Calculations on trigonal Cd3MgSSe3 (space group P3m1, No. 156) with vdW-DF3-opt1 yield a mean electron mass of 0.10 electron masses.
Calculations on Pd5Cu3 (space group P63/mcm) with EAM (force field) yield an energy relative to the P4/mmm structure of 122.6 meV/atom.
Calculations on orthorhombic lead thiosilicate (Pb2SiS4) (space group Ama2, No. 40) with AM05 yield a calculated band gap of 1.7 eV.
Calculations on rhombohedral PdBaCl6 (space group R-3m, No. 166) with LDA (remark: doubtful: it includes the strain energy of another functional's geometry) yield an energy of formation of -1.4 eV per atom.
With rev-vdW-DF2, we obtain for Sn2BiNbO6 (space group R3) (+1.5% uniaxial strain along [11-20]) a hole mass (harmonic mean over directions) of 0.680 m_e, an energy relative to the unstrained cell of 1.250 meV/atom and a uniaxial stress, positive in tension of 1.535 GPa.
Calculations on SiTe (space group C2) with r²SCAN+D3(BJ) yield a calculated smallest direct gap of 0.874 eV.
Calculations on tetragonal Al3CuPt (space group I4mm, No. 107) with WC (remark: doubtful: it includes the strain energy of another functional's geometry) yield an energy of formation of -0.5 eV per atom.
With HSE06, we obtain for Cs4Sn2Cl4IBr3 (space group Amm2) (remark: doubtful: it includes the strain energy of another functional's geometry) an energy of formation of -1.6 eV per atom.